- ZrNiF₆ (R3̄, #148): r2SCAN (remark: doubtful) average electron effective mass 1.80 m_0
- W2MoS3Se3 (Cm): r2SCAN+D3(BJ) (remark: doubtful) average electron effective mass 0.60 m_0